{"compound": "ZnTi6N4", "space_group": "Cmcm, No. 63", "system": "Si interstitial defect", "method": "r2SCAN meta-GGA", "net cell magnetic moment change ΔM for one added Si atom [μ_B]": 0.00}
{"compound": "Gd2Mo3O12", "space_group": "P-421m", "system": "interstitial Si", "method": "r2SCAN meta-GGA", "net cell magnetic moment change ΔM for one added Si atom [μ_B]": 2}
{"compound": "La4Pd3Sn", "space_group": "Pmm2", "system": "interstitial Si", "method": "r2SCAN meta-GGA", "net cell magnetic moment change ΔM for one added Si atom [μ_B]": 0.00}